Calculated properties

Nb2Fe3Ni4 [C2/m, No. 12] / DFT-r2SCAN / density of states within about 0.2 eV of the Fermi level 0.740 states/eV per atom / spin polarisation near the Fermi level -37.72 % / largest spin moment on one atom 2.639 μB
TaNi3AlGa [Pmmm, No. 47] / DFT-r2SCAN / volume 12.5 Å³/atom
Co2P2O7 [C2/m] / PBEsol+DMFT / calculated band gap 5.74 eV
TaNi7 [Fm-3m] / PBEsol+SOC / density of states within about 0.2 eV of the Fermi level 1.312 states/eV per atom / largest orbital moment on one atom, in size 0.030 μB
CoPd7 [I4/mmm, No. 139] / PET-OMat-S (machine-learned potential) / elastic constant C44 80.74 GPa / Poisson's ratio (Hill average) 0.348 / longitudinal speed of sound in a polycrystal 4.498 km/s / transverse speed of sound in a polycrystal 2.174 km/s / elastic Debye temperature 295.9 K
BaCoO2 [Cmme, No. 67], +1.5% biaxial strain parallel to (010), zero out-of-plane strain / SevenNet-0 (machine-learned potential) / energy relative to the unstrained cell 4.346 meV/atom / mean in-plane stress, positive in tension 2.859 GPa
RbTaCl6 [R-3m, No. 166] / HSEsol / calculated band gap 3.79 eV
manganese aluminum [Pm-3m, No. 221] / DFT (LDA) / density of states within about 0.2 eV of the Fermi level 1.087 states/eV per atom / mean Fermi velocity 2.705 10⁵ m/s / spin polarisation near the Fermi level -82.52 % / largest spin moment on one atom 1.704 μB [experiment: MnAl (τ, P4/mmm): ordered moment = 1.94 μB (for Mn)]
Ag3Rh3Co6Al4 [Cm, No. 8] / DFT-HSE06 / density of states within about 0.4 eV of the Fermi level 0.252 states/eV per atom / spin polarisation near the Fermi level -7.21 % / largest spin moment on one atom 2.233 μB
ThRhP [F-43m, No. 216] / DFT-r2SCAN / formation energy -1.14 eV/atom
ZrVS2Se2 [P-6m2, No. 187], in the MoVS2Se2 lattice / HSE06+D3(BJ) / density of states within about 0.2 eV of the Fermi level 0.260 states/eV per atom / spin polarisation near the Fermi level -10.56 % / largest spin moment on one atom 1.080 μB
CoRhAg14 [Cmmm] / PET-OMat-S (machine-learned potential) / volume 17.2 Å³/atom